Task: estimate the DFT (r2SCAN) result for Si replacing Ga at a full screw dislocation in gallium monoarsenide in F-43m (Burgers vector 1/2⟨110⟩, line along ⟨110⟩, core structure: glide set, reconstructed with a double period, one defect per 16.0 Å of line) (remark: this method missed its lab check in Si).
Answer: defect–dislocation binding energy at E_F = E_V + 0.14 eV, positive for attraction 0.20 eV and defect–dislocation binding energy at E_F = E_V + 0.79 eV, positive for attraction 0.73 eV